Calculated properties

When monoclinic PtPd2Cu6 (C2/m) is calculated with MACE-MPA-0 (machine-learned potential), the enthalpy of formation is -0.12 eV atom⁻¹.
When monoclinic CrTi2NbN4 (Cm) (spins up-up-down) is calculated with DFT (PBEsol), the cell length a is 5.155 Å, the unit cell dimension b is 2.978 Å, the unit cell dimension c is 9.930 Å, the mass per unit volume is 6.561 g/cm³ and the average nearest-neighbor distance ⟨dNN⟩ is 2.079 Å.
We ran DFT (PBEsol) on AgCu3Bi3 (I4mm) (remark: without LO-TO splitting) and found that its highest Γ-point phonon frequency is 146 1/cm.
We ran r2SCAN meta-GGA on orthorhombic Au3AgIn3Sn2 (C2221) and found that its average DOS within approximately ±0.4 eV of the Fermi level is 0.350 states/eV per atom.
When trigonal Ta3CrW2C3 (P3m1) is calculated with r2SCAN meta-GGA, the elastic constant C33 is 512.1 GPa, the elastic constant C44 is 137.1 GPa, the ν_VRH is 0.272, the polycrystalline longitudinal sound velocity is 5.814 km s⁻¹, the S-wave velocity of the polycrystalline material is 3.255 km s⁻¹ and the Debye temperature from elastic wave velocities is 462.6 K.
When MoCoSi (Pnma) is calculated with r2SCAN meta-GGA, the Debye temperature from elastic wave velocities is 573.7 K.
We ran MEAM (force field) on orthorhombic MnFeCo3Ni3 (Cccm) (-1% biaxial strain in the (001) plane) and found that its average volume per atom is 11.2 Å^3/atom.
We ran r2SCAN meta-GGA on LaFe2Pb (P63/mmc) (remark: doubtful) and found that its average volume per atom is 22.9 Å^3/atom.
We ran GLLB-SC on a two-dimensional crystal of GeBiSbTe4 and found that its electron band mass is 0.12 m₀.
We ran r2SCAN+rVV10 on cubic tungsten(IV) oxide (Fm-3m) and found that its theoretical E_gap is 0.00 eV.
We ran DFT-LDA on Ti4CdC2As (P-6m2) (remark: doubtful: it includes the strain energy of another functional's geometry) and found that its enthalpy of formation is -0.78 eV atom⁻¹.
We ran HSE06 hybrid DFT on orthorhombic ordered Hg0.75Zn0.25Se (Amm2) (+0.5% biaxial strain in the (100) plane) and found that its theoretical minimum direct band gap is 0.265 eV.